Calculated properties

ThPt$_{2}$B$_{2}$C (space group I4/mmm) | HSE06 (remark: doubtful: it includes the strain energy of another functional's geometry) | formation energy: -0.75 eV/atom